Calculated properties

| Crystal | Symmetry | Case | Theory | Result |
|---|---|---|---|---|
| Ni₆Ge₂Si | No. 189 | - | DFT-r2SCAN | volume 11.5 Å³/atom |
| Ta₃Ge₂C₂ | No. 166 | - | DFT-r2SCAN | volume 13.8 Å³/atom |
| K6BaTh6F30 | R-3 | (11-20) surface | DFT-r2SCAN | surface formation energy 0.44 J/m² |
| HgWSe₂ | No. 194 | - | DFT-HSE06 | theoretical minimum direct energy gap 0.94 eV; theoretical fundamental gap including spin–orbit effects 0.67 eV |